Calculated properties

Compound  System  Method  Remark  Activation energy along the proposed path, from the adsorbed reactant [eV]
CHC* → C2* + H* on Mo(110) precovered with 14.3 O/nm²  1.12 nm² cell  rev-vdW-DF2  this method missed its lab check on clean surfaces' barriers; the surface itself rearranges; the layer rearranges into a higher form than its reference, and a lower one may exist; the search may have missed a lower arrangement of the layer; no saddle, and the path may rise further  2.15